Calculated properties

- HgZn2Si3As6 (space group No. 5): a fit to the RPA's screening (on r²SCAN's bands) range-separation parameter μ 1.20 Å⁻¹
- NbCoAl (space group No. 63): RPBE (remark: −1.68 eV and −1.85 eV on other faces) RPBE ΔE_ads(*N) -1.36 eV
- La2Sn2O7 (space group Fd-3m): r²SCAN+rVV10 magnetic moment per atom 0.00 μB/atom
- BiV3O9 (space group No. 20): r²SCAN+rVV10 shear elastic modulus 14 GPa, Young's modulus 37 GPa
- HfTi2AlC2 (space group No. 194): DFT-r2SCAN calculated density 6.61 g cm⁻³, E_coh 6.64 eV per atom, DOS at EF 0.264 per eV per atom
- ScRu2B2 (space group No. 70), (111) face: DFT-r2SCAN surface energy 2.02 J/m²
- Bi2Sc3Hf4N6 (space group No. 164): DFT-r2SCAN magnetic moment per atom 0.00 μB/atom
- Tl4In3AlS8 (space group No. 194): r²SCAN+rVV10 magnetic moment per atom 0.00 μB/atom
- Sc4GeS2 (space group No. 63), (131) face: DFT-r2SCAN surface energy 1.07 J/m²
- La13Nd6O28 (space group No. 160): DFT-r2SCAN shear elastic modulus 38 GPa, Young's modulus 104 GPa
- Ba2InN (space group No. 63), (001) face: r²SCAN+rVV10 surface energy 0.48 J/m²
- LiBC (space group P63/mmc): DFT-r2SCAN electronic contribution to the dielectric constant from r2SCAN 10.10
- LaBi2Cu3O3Se3 (space group Pmmn): DFT-HSE06 calculated minimum direct band gap 1.81 eV, calculated SOC-corrected band gap 1.34 eV
- Cu2S (space group P6322): DFT-r2SCAN magnetic moment per atom 0.00 μB/atom
- PbIn16Se7S16 (space group No. 8): HSEsol heat of formation -0.59 eV per atom
- Sr6O5 (space group No. 2): r²SCAN+rVV10 surface energy of the most stable facet and termination 0.41 J/m²